Computed values

Within r2SCAN meta-GGA, tetragonal lithium metaborate is found to have an enthalpy of formation of -2.56 eV per atom. Measurements on LiBO2 (P21/c) find a formation enthalpy of -1032.2 kJ/mol (298.15 K).
orthorhombic HfO2 (hafnia) (Pca21) was studied in PBE0, where its enthalpy of formation equals -3.63 eV per atom. Experiment gives HfO2 (monoclinic, P21/c) a formation enthalpy of -1144.7 kJ/mol (298 K).